DFT results

* InP, vacancy–beryllium complex (VP–BeIn), charge 0, atom: P with 1 Be at 2.14 Å and 3 In at 2.57 to 2.58 Å, 2.1 Å from the defect: r2SCAN ΔSCF (remark: such values missed their lab check, which had only other elements; one k-point can split like atoms by about 0.3 eV) P 2p XPS chemical shift relative to the defect-free host -0.09 eV, initial-state component of the phosphorus 2p XPS chemical shift, referenced to the defect-free host -0.17 eV, ΔE_B(P 2p) due to final-state effects (vs. the pristine host) 0.08 eV
* GaP, gallium-site rhenium (ReGa), charge 0, atom: P with 1 Re at 2.29 Å and 3 Ga at 2.38 to 2.39 Å, 2.3 Å from the defect: HSE06 ΔSCF on r2SCAN geometries (remark: such values missed their lab check, which had only other elements; one k-point can split like atoms by about 0.3 eV) P 2p XPS chemical shift relative to the defect-free host 0.07 eV